compound  symmetry  system  functional  remark  result
otherwise adsorbate-free Si(001)(2×1)  -  band of the Sn-H stretch of SnH bonded to three Si (one mode per cell) at the reacting site before the step H* + H* → H2(g) (at the two atoms of one dimer (Si-H and Sn-H)), A_cell = 2.4 nm²  r²SCAN+rVV10  -  mean internuclear distance r of the bonds taking part in the stretch 1.714 Å; longitudinal interatomic force constant (Cartesian IFC) of the bond 12.5 eV/Å²
diffusion of the pair of substitutional Cl and a vacancy on Sc sites along the Σ5 (210)[001] symmetric tilt grain boundary in L12 Al3Sc  -  -  GGA-PBEsol  not checked against measurements  ΔE_seg (reference: same defect in bulk Al₃Sc, negative = segregation favored) -1.57 eV
wurtzite GaN  #186  complex of a N vacancy and a Sc atom occupying a Ga lattice site, charge +2, spin 1/2, about Cs symmetry, nucleus: Sc with 3 N at 2.02 to 2.05 Å, part of the defect and with the most spin  PBEsol on HSE06 geometries  not checked against measurements  nuclear quadrupole coupling constant of ⁴⁵Sc -34.1 MHz
defective rutile TiO₂ with 4 Ti substituted by Sb and 1 additional Ti atom removed in a cell of 16 formula units  -  lowest-energy ordering found, stress-free, C2/m symmetry, axes from the undistorted rutile structure (a ≤ b), single-domain clamped crystal at 0 K  LDA  the same calculation in r2SCAN+rVV10 missed its lab check; the rutile cell can't hold a distortion that may lower it; functionals disagree over twofold along one direction; undoped rutile TiO2 comes out much too soft  smallest eigenvalue of the static dielectric tensor 53.5; intermediate principal value of the static permittivity tensor 59.2; static relative permittivity εr (maximum principal value) 110
reaction RhO(MeCp)* → RhO* + (MeCp)* on Rh(100)  -  -  harmonic transition-state theory on rev-vdW-DF2  this method missed its lab check on barriers; a bond is so stretched that an adsorbate may be little more than its pieces  base-10 logarithm of the forward reaction rate constant in s⁻¹ at 200 °C 5.8; base-10 logarithm of the forward reaction rate constant in s⁻¹ at 300 °C 6.9; base-10 logarithm of the forward reaction rate constant in s⁻¹ at 400 °C 7.8
indium zinc oxide (amorphous, 2 In per 1 Zn)  -  H atom (neighbours In at 1.92 Å (which has 5 O), In at 1.97 Å (5 O), In at 2.22 Å (5 O); nearest O at 2.66 and 2.71 Å) at interstitial H (charge -1; as H on metal; nearest metals In at 1.9 Å, In at 2.0 Å, In at 2.2 Å, In at 3.0 Å and Zn at 3.3 Å)  r²SCAN  such values missed their lab check, which had only other elements; a learned potential made the glass; usually not the lowest form at this charge; includes a lasting rearrangement of the glass  ²H C_Q 0.052 MHz; quadrupolar asymmetry parameter ηQ 0.45
Nb(110) surface carrying 1.1 adsorbed bromine atoms per nm², with no termination before adsorption  -  reaction HBr(g) → Br(surface) + 1/2 H2(g), A = 0.92 nm² per surface cell  RPBE//r²SCAN+rVV10  r2SCAN+rVV10 missed its lab check  mean ΔE_rxn from zero up to this coverage -2.25 eV
[SbBr(OH)₂(H₂O)] dissolved in water  -  see-saw coordination, S = 0 state  B3LYP-D4/C-PCM with 12 explicit outer waters  -  average Sb–Br bond length 2.898 Å; average Sb–O(hydroxide) bond length 2.019 Å; average Sb–OH₂ bond length 2.259 Å; no. of H-bonds donated to outer H₂O 4; number of solute–outer water hydrogen bonds with the solute as acceptor 5
substitutional Ti at a top-layer Si site of the Si-terminated ZrSi₂(021) surface  -  axis convention c < a < b  rev-vdW-DF2  this method missed its lab check on pure metals; magnetic, but relaxed without spin  formation energy of substitutional Ti on the Si site (referenced to the elemental solids) 1.55 eV; segregation energy relative to the equivalent site 5.6 Å below the surface (negative if this site is favored) 0.43 eV
amorphous SiO2 with 4.1 OH per nm²  -  band of the skeletal bend at CH bonded to two C and Ru (mixed with the bend of CH bonded to two C and Ru; skeletal bend at Ru bonded to five C and two O; one mode per cell) at the reacting site before the step O-H* + O-Ru(EtCp)* → (O)2Ru* + EtCpH (earlier: Ru(EtCp)(dmpd) binds at O-H and loses dmpd as Hdmpd; dmpd = 2,4-dimethylpentadienyl), 1.5 nm² cell  GGA-PBEsol  such values missed their lab check in r2SCAN+rVV10; one small patch, and a learned potential made the glass  band position (harmonic approximation) 799 cm^-1
Al substituting for Ru at the Σ3 (112)[11̄0] symmetric tilt grain boundary in RuAl with the CsCl structure  -  substituting on the most open Ru site, one antisite atom per 0.87 nm²  r²SCAN  not checked against measurements; the host has moments that may be an artifact  segregation energy E_seg (zero: solute substituting in bulk RuAl, negative: bound) -0.12 eV
cubic Y2O3  Ia-3  Si on Y's site, charge +2, spin 1/2, on the Y site with 6 O at a mean 2.28 Å, about C1 symmetry, nucleus: Y with 6 O at 2.21 to 2.48 Å, 2.23 Å from the atom with the most spin  PBEsol on HSE06 geometries  the isotropic part lacks core polarization  ⁸⁹Y Fermi contact coupling a_iso 6.83 MHz; A_dip(⁸⁹Y) (A∥ = A_iso + 2A_dip) 0.13 MHz
bare zinc-blende ZnS(110)  -  C atom (bonded to O and 2 C; one of 2 alike) of intact adsorbed acetylacetone (enol), areal coverage of 0.82 per square nanometer  r²SCAN on r²SCAN+rVV10 geometries  -  C Bader charge (ground state) 0.84 e; range of initial-state C 1s core-level shifts among like atoms (max − min) 0.08 eV
pristine palladium (111) substrate  -  O atom (bonded to H and C; donating an H bond to O) of intact adsorbed hexafluoroacetylacetone (enol), areal coverage of 0.95 per square nanometer  RPBE ΔSCF on r²SCAN+rVV10 geometries  its lab check passed, but had no case like this  O 1s core-level binding energy relative to EF (calibrated against one experimental peak) 532.14 eV
monoclinic ZrO₂  -  complex of a Hf atom occupying a Zr lattice site and a Cl atom occupying an O lattice site, charge 0, spin 1/2, on the O site with 3 Zr at a mean 2.09 Å, about C1 symmetry, nucleus: Zr with 6 O at 2.10 to 2.27 Å and 1 Cl at 2.44 Å, with the most spin  DD-PBE0 on HSE06 geometries  hardly checked against measurements for such a metal; much of the isotropic part may be the PAW potential's error; the isotropic part is numerically unsure by about 3 MHz; the orbital term is left out, and may be large; the isotropic part lacks core polarization  isotropic ⁹¹Zr HFCC 68.3 MHz
W(c-CCHCHCHCHCH)* → W* + c-CCHCHCHCHCH* on W(110)  -  -  optB88-vdW//rev-vdW-DF2  this method puts whole depositions too far uphill; an adsorbate's ring lies on the surface, and has nearly left its metal  ΔE of reaction with adsorbates at infinite separation 0.39 eV
amorphous In-Ga-Zn oxide (In:Ga:Zn = 1:4:1)  -  O atom (neighbours Ga at 1.86 Å (which has 3 O), Ga at 1.89 Å (4 O), Ga at 1.93 Å (4 O); 3.22 Å from the defect) at an O vacancy with one H 3.0 Å away (charge 0; as a hydroxyl; the missing O was bonded to 1 In and 2 Ga; the metals nearest to the vacant site are Ga at 1.4 Å, In at 1.7 Å, Ga at 1.7 Å, Ga at 3.3 Å and Ga at 3.4 Å)  HSE06 on r²SCAN geometries  not checked against measurements; a learned potential made the glass; it may ionize in a larger cell  ¹⁷O isotropic hyperfine coupling constant -124 MHz; smallest-magnitude principal component of the oxygen-17 hyperfine interaction -117 MHz; principal value of A(¹⁷O) with the second-largest magnitude -117 MHz; ¹⁷O hyperfine principal value (largest in magnitude) -139 MHz
amorphous In2O3  -  In atom (with a share of the trapped electrons; neighbours O at 2.07, 2.12, 2.17 and 2.50 Å; nearest metal In at 2.89 Å; 1.9 Å from the defect) at an O vacancy with one H 3.3 Å away (charge -1; as H on metal; the missing O was bonded to 3 In; the metals nearest to the vacant site are In at 1.4 Å, In at 1.9 Å, In at 2.3 Å, In at 3.1 Å and In at 3.8 Å)  HSE06 ΔSCF on r²SCAN geometries  not checked against measurements; a learned potential made the glass; metals trap two of the electrons, and in HSE06 such forms are almost never as stable as charge +1; without the cell's charged background, about 0.2 eV higher per unit of positive charge  EB(In 3d) − ⟨EB(In 3d, defect-free film)⟩ -0.40 eV
monoclinic HfO2  P21/c  Nb on Hf's site next to Sc on Hf's site, charge 0, atom: Sc with 7 O at 2.06 to 2.27 Å, part of the defect  HSE06 ΔSCF on r²SCAN geometries  such values missed their lab check, which had only other elements  Sc 2p binding energy minus that of scandium substituting for hafnium in charge state -1 0.34 eV
wurtzite AlN  #186  Ni atom occupying an Al lattice site, charge -2, spin 1/2, about Cs symmetry, nucleus: Ni with 4 N at 2.06 to 2.18 Å, part of the defect and with the most spin  PBEsol on HSE06 geometries  transition-metal guests' couplings missed their lab check; much of the isotropic part may be the PAW potential's error; the orbital term is left out, and may be large  isotropic ⁶¹Ni hyperfine interaction 44.8 MHz
gallium zinc oxide (amorphous, 5 Ga per 1 Zn)  -  O atom (bonded to 2 Ga and 2 Zn at 1.89 to 2.11 Å), pristine structure from quench run 8  r²SCAN with semicore states  such values missed their lab check; a learned potential made the glass  ¹⁷O NMR quadrupolar coupling parameter C_Q 3.52 MHz
monoclinic Ga₂O₃  -  complex of a C atom occupying an O lattice site and a Be atom occupying a Ga lattice site, charge +1, on the O site with 3 Ga at 1.84 to 1.94 Å and the Ga site with 4 O at 1.84 to 1.87 Å, atom: O with 1 C at 1.28 Å and 1 Ga at 1.97 Å, 1.3 Å from the defect  r²SCAN  -  net Bader charge on O in the ground state -1.22 e; Bader charge difference Δq of O (defective minus pristine crystal) 0.08 e
CdF2(111)  -  reaction Cd* + 2 F* + TMEDA(g) → Cd vacancy + CdF2(TMEDA)(g) (TMEDA = tetramethylethylenediamine) at a top Cd atom (originally bonded to 7 F), 1.50 nm² cell  ωB97M-V//r²SCAN+rVV10  not checked against measurements  overall reaction energy per removed atom 3.09 eV
a-InGaZnO₄ at a low density of 5.53 g/cm³  -  O atom (neighbours Zn at 1.83 Å (which has 3 O), Ga at 1.84 Å (4 O), In at 2.15 Å (6 O); 3.07 Å from the defect) at an O vacancy (charge +2; the missing O was bonded to 1 Ga and 3 Zn; nearest metals Ga at 2.3 Å, Zn at 2.6 Å, Zn at 3.1 Å, Zn at 3.5 Å and Ga at 3.6 Å)  LAK with a full core hole on r²SCAN geometries  such values missed their lab check; a learned potential made the glass  O K-edge XANES onset shift (same atom, with defect minus without) -1.04 eV; shift of the intensity-weighted mean energy of the O K-edge absorption vs. the same atom with the defect absent -0.27 eV
amorphous InGaZnO_x (In/Ga/Zn molar ratio 1/3/6)  -  Ga atom (with a share of the trapped electrons; neighbours O at 1.85, 1.88 and 1.90 Å; nearest metal Zn at 2.38 Å; 2.46 Å from the defect) at an O vacancy holding one H (charge -1; as H on metal; the missing O was bonded to 2 Ga and 1 Zn; nearest metals Ga at 1.7 Å, Zn at 1.9 Å, Ga at 2.5 Å, Zn at 3.2 Å and Ga at 3.3 Å)  LAK ΔSCF on r²SCAN geometries  not checked against measurements; a learned potential made the glass; it may ionize in a larger cell; metals trap two of the electrons, and in HSE06 such forms are almost never as stable as charge +1; without the cell's charged background, about 0.2 eV higher per unit of positive charge  EB(Ga 2p) − ⟨EB(Ga 2p, defect-free film)⟩ -1.08 eV
amorphous In-Ga oxide (In:Ga = 1:2)  -  O atom (neighbours In at 2.11 Å (which has 6 O), In at 2.20 Å (5 O), In at 2.24 Å (5 O), In at 2.29 Å (6 O)), defect-free, quenched sample 2, 1 eV broadening, energy scale calibrated to ZnO's measured peak  LAK with a full core hole on r²SCAN geometries  such values missed their lab check; a learned potential made the glass  O K-edge XANES onset energy at σ = 0.25 Mb 531.38 eV; normalized first moment of the O K-edge XAS spectrum over 528–548 eV 538.32 eV; E_peak (O K-edge XAS, peak 1 of 4) 532.9 eV; energy position of oxygen K-edge XANES peak 2 of 4 535.8 eV; O K-edge absorption peak energy (3rd of 4 peaks) 539.5 eV; O K-edge XAS peak position (4th of 4 peaks) 544.7 eV
(100)-oriented aluminum with 6.3 × 10¹⁴ chlorine atoms/cm² added to its bare surface  -  recoil ejection of AlCl2 from the surface, outward normal recoil of the entire AlCl₂ group, E = 2.807 eV (2 Al-Cl bonds to the substrate, Al depth 1.81 Å from the topmost atom), 1.27 nm² lateral cell, 0 K, 1 trajectory, ejected fragment = kicked atoms + ligands carried along − any that split off  r²SCAN molecular dynamics  -  rise of the departing fragment at a time of 23.28 fs 0.52 Å; rise of the departing fragment at a time of 50.49 fs 1.00 Å; rise of the departing fragment at a time of 97.24 fs 1.52 Å; rise of the departing fragment at a time of 186.84 fs 2.01 Å; rise of the departing fragment at a time of 330.98 fs 2.50 Å
Ti  #194  free-standing (0001) nanofilm (thickness 1.39 nm), number of atomic layers: 6, T: 300 K, transport axis: [11̄00]  PBEsol on rescaled r²SCAN geometries  not checked against measurements; functionals differ widely on its moments  ballistic conductance per unit width for a Fermi level shift of -0.2 eV 15.7 G₀/nm; ballistic conductance per unit width for a Fermi level shift of -0.1 eV 15.6 G₀/nm; ballistic conductance per unit width for a Fermi level shift of +0.1 eV 16.8 G₀/nm; ballistic conductance per unit width for a Fermi level shift of +0.2 eV 18.1 G₀/nm
indium gallium oxide (amorphous, 2 In per 1 Ga)  -  In atom (bonded to 5 O; 2.89 Å from the defect) at an O vacancy (charge +2; the missing O was bonded to 2 In and 1 Ga; nearest metals In at 2.0 Å, In at 2.1 Å, Ga at 2.4 Å, In at 2.9 Å and Ga at 3.4 Å)  r²SCAN  not checked against measurements; a learned potential made the glass; includes a lasting rearrangement of the glass; without the cell's charged background, about 0.2 eV higher per unit of positive charge; with the core hole its sign may differ  initial-state chemical shift of the In 1s binding energy from its mean in the defect-free film -0.21 eV; initial-state contribution to the In 1s binding energy shift, referenced to the same atom with no defect present -0.29 eV
HfO2 on Si(001)  -  O atom (bonded to 3 Hf at 2.00 to 2.17 Å; 2.4 Å from the defect's centre; 7.1 Å into the amorphous HfO2 from the other interface) at an O vacancy (charge 0; 6.6 Å into the amorphous HfO2 from the interface) in a stack  HSE  one small model of the interface  ground-state intrinsic atomic orbital charge q_IAO of O -0.73 e
zircon-type HfSiO₄  -  Co at an interstitial site, atoms exchanged with reservoirs of the pure elements  rev-vdW-DF2 with HSE06 band edges  a lower state may be missing; not checked against measurements  defect formation energy E^f for a mid-gap Fermi level 3.79 eV; most stable charge state with the Fermi level at midgap 1 e
N adatom on clean Ag(111)  -  surface concentration 0.87E14 cm-2  vdW-DF2  the same calculation in r2SCAN+rVV10 missed its lab check  adsorption energy, defined as E(adsorbate/surface) − E(surface) − E(free adsorbate) -2.03 eV; adsorption energy referenced to half a gas-phase N₂ molecule 3.09 eV